Computed values

| Crystal | System | Functional | Remark | Quadrupole coupling C_Q of ⁷¹Ga [MHz] |
|---|---|---|---|---|
| InGaZnO4 with an amorphous structure | Ga atom (bonded to 4 O; 3.24 Å from the defect) at an O vacancy (charge 0; the missing O was bonded to 3 In and 1 Zn; nearest metals Zn at 1.6 Å, In at 2.0 Å, In at 2.3 Å, In at 2.5 Å and Zn at 3.0 Å) | HSE06 on r²SCAN geometries | such values missed their lab check; a learned potential made the glass | -18.9 |
| amorphous indium gallium zinc oxide with an atomic ratio of In:Ga:Zn = 2:3:1 | Ga atom (bonded to 4 O; 2.98 Å from the defect) at interstitial H (charge -1; as H on metal; nearest metals In at 1.8 Å, Ga at 1.8 Å, Zn at 2.8 Å, Ga at 3.0 Å and In at 3.1 Å) | LAK on r²SCAN geometries | such values missed their lab check; a learned potential made the glass; usually not the lowest form at this charge; the sign means little, as η is near 1 | -19.9 |